{"formula": "Sc2C", "sg": "R-3m", "case": "neutral Sc interstitial, 36-atom cell", "xc": "BEEF-vdW", "electronic DOS in a window of about ±0.4 eV centered on the Fermi energy [states/eV per atom]": 0.732}